First-principles data

compound  symmetry  case  functional  integrated spin magnetization in the atom's Voronoi volume [electrons]
4H-SiC  P63mc  Mg on Si's site next to vanadium (V, which isn't a vacancy) on Si's site, 4H polytype, charge +1, spin 1, on the hexagonal site of Si and the quasi-cubic site of Si, about Cs symmetry, nucleus: Si with 4 C at 1.84 to 1.88 Å, 1.84 Å from the atom with the most spin, mean of 2 alike  r2SCAN on HSE06 geometries  -0.002